Calculated properties

(111)-oriented cubic IrSn₂ surface in #225, top layer Sn, then Ir by r²SCAN => work function φ 4.45 eV